Calculated properties

r2SCAN+U run on FeBaKO3 (#64) finished: net magnetic moment = 0.00 μB per atom
r2SCAN+U run on SnFe3Li2O8 (#9) finished: net magnetic moment = 0.29 μB per atom
r²SCAN run on CuRb3F6 (#87) finished: net magnetic moment = 0.00 μB per atom
r2SCAN+U run on Ni2O5S (#12) finished: net magnetic moment = 0.00 μB per atom
r²SCAN run on NiCoAs (#38) finished: net magnetic moment = 0.00 μB per atom
r2SCAN+U run on NaFe(SO4)F·2H2O (#11) finished: net magnetic moment = 0.00 μB per atom
r²SCAN run on Cu3EuPb2Sr2O8 (#123) finished: net magnetic moment = 0.00 μB per atom
r2SCAN+U run on URb2F6 (#63) finished: net magnetic moment = 0.22 μB per atom
r2SCAN+U run on Sr3CaMn2O8 (P4mm) finished: net magnetic moment = 0.00 μB per atom
r²SCAN run on ZnAlCrS4 (Imma) finished: net magnetic moment = 0.00 μB per atom
r2SCAN+U run on IrFeMgO6 (#163) finished: net magnetic moment = 0.34 μB per atom
r²SCAN run on RuCaO3 (#182) finished: net magnetic moment = 0.00 μB per atom
r2SCAN+U run on farringtonite-type Co3P2O8 (#14) finished: net magnetic moment = 0.00 μB per atom
r2SCAN+U run on CrCoCu2O4 (#164) finished: net magnetic moment = 0.00 μB per atom
r2SCAN+U run on IrFe2Ba3O9 (#164) finished: net magnetic moment = 0.00 μB per atom
r²SCAN run on Th2MnN3 (#71) finished: net magnetic moment = 0.00 μB per atom